[PBEsol+D3(BJ)] Rb3SbF6 [R3], +2% biaxial strain in the (0001) plane, other dimensions held (remark: doubtful): hole effective mass mh* harmonically averaged over directions = 7.090 m_0
[PBEsol] Ag₂BiGaSe₄ [P1̄, No. 2], P1̄ configuration: hole effective mass mh* harmonically averaged over directions = 0.578 m_0, energy relative to the C2/m ordering = -32.13 meV/atom
[PBEsol] Tl₂H₄AsPO₈ [C2, No. 5]: hole effective mass mh* harmonically averaged over directions = 2.511 m_0
[r²SCAN+D3(BJ)] Hf₃Pt₂S₇Se₃ [P3m1, No. 156]: hole effective mass mh* harmonically averaged over directions = 0.271 m_0
[PBEsol] Cs₂SnCl₅Br [I4mm, No. 107] (remark: doubtful): hole effective mass mh* harmonically averaged over directions = 1.291 m_0
[HSE06] BaTl2Se2O8 [R-3m], +1.8% shear strain between [0001] and [11-20] (remark: doubtful): hole effective mass mh* harmonically averaged over directions = 2.508 m_0
[r²SCAN+D3(BJ)] RbCdCl₂Br [P4/mmm, No. 123]: hole effective mass mh* harmonically averaged over directions = 0.540 m_0
[r2SCAN] triclinic bismuth niobate, +1% biaxial (010) strain at constant perpendicular cell length (remark: doubtful): hole effective mass mh* harmonically averaged over directions = 1.355 m_0